rev-vdW-DF2 predicts that the band of the torsion of OH bonded to Hf (one mode per cell) at the reacting site after the step O-Hf(OMe)3* + H2O → O-Hf(OH)(OMe)2* + MeOH (earlier: Hf(OMe)4 monomer binds at O-H and loses OMe as MeOH) on α-cristobalite SiO2(101) with 4.9 single silanols per nm² (1.6 nm² cell) (remark: not checked against measurements; the product may have lower forms; less sure, as it couples to atoms that were held) has an integrated IR absorption intensity per cell, polarised along the surface normal of 25 km/mol.